Crystal, Case, Theory, Remark, Shortest F-Ru bond length between adsorbate and surface [Å], Shortest W-O bond length between adsorbate and surface [Å], Largest change in W-F bond length on adsorption [Å]
adsorbed WF6 on clean RuO2(110), "coverage 0.85 per nm², intact", r²SCAN+rVV10, "partly dissociated, with a bond stretched by over 18%; the slab's magnetism is unchecked; the slab's magnetism is probably much exaggerated", 2.00, 1.95, 0.363